Calculated properties

r2SCAN+rVV10 gives La3RhBi in Pnma a volume of 31.0 Å³/atom.

r2SCAN meta-GGA gives the (001) surface of tetragonal Pt5ScSi in P4/mmm, tetragonal a work function of 5.13 eV.

r2SCAN+rVV10 predicts that hexagonal K2Se2 (potassium diselenide) in P-62m, hexagonal has a formation energy of -1.11 eV/atom.

HSEsol predicts that NaGe26Te27 in Fm-3m has a formation energy of -0.07 eV/atom.